Computed values

ordered Zr0.5Ti0.5O2 [I-4m2] (+1% (001) biaxial strain) was studied in r²SCAN, where its hole conductivity effective mass (directional harmonic mean) equals 2.509 m0, its strain energy per atom equals 2.192 meV/atom and its average of the two in-plane principal stresses (tension taken as positive) equals 2.737 GPa.

scandium orthoaluminate (ScAlO3) [R32] (cell parameters taken from InAlO3) was studied in PBEsol, where its hole conductivity effective mass (directional harmonic mean) equals 1.118 m0.